DFT results

According to r²SCAN, tetragonal BaTi28Tc26Pd4 (space group P4/mmm) has a theoretical band gap of 0.00 eV.

According to G0W0 with spin-orbit coupling, triclinic Ba5In3HfTa3O18 (space group P1) has a theoretical band gap of 4.65 eV.

According to DD-RSH-CAM with spin-orbit coupling, LiSr4AgAs2Te2 (space group Pmmn) has a theoretical band gap of 1.69 eV.

At the HSE level, Sr29La2O32 (space group I4/mmm) shows a theoretical band gap of 4.58 eV.

According to HSE, monoclinic BaCeTiN3 (space group P21/c) has a theoretical band gap of 1.94 eV.

According to r²SCAN+rVV10, orthorhombic CsCdThPSe2 (space group Cmc21) has a theoretical band gap of 2.23 eV.

At the DD-r²SCANH level, CaB2O4-I shows a theoretical band gap of 9.25 eV.

According to HSE, monoclinic CrTa12O33 (space group C2) has a theoretical band gap of 3.02 eV.

At the HSE level, triclinic Na22Ge4S9 (space group P1) shows a theoretical band gap of 1.31 eV.

At the HSE level, Mg4TeSe3 (space group P3m1) shows a theoretical band gap of 2.57 eV.

According to TASK, hexagonal KBaScMoO6 (space group P63mc) has a theoretical band gap of 2.77 eV.

At the HSE level, YAlO3 (space group R-3c) shows a theoretical band gap of 6.75 eV.

At the HSE level, tetragonal Ba2CuWO6 (space group I4/mmm) shows a theoretical band gap of 3.71 eV.

At the DD-RSH-CAM with spin-orbit coupling level, RbTl3Cl2F2 (space group R-3m) shows a theoretical band gap of 3.97 eV.

According to HSE, orthorhombic ThOs2P2 (space group Pnma) has a theoretical band gap of 0.62 eV.

At the HSE level, orthorhombic TmCuO2 (space group Pnnm) (remark: 4f levels left out) shows a theoretical band gap of 3.35 eV.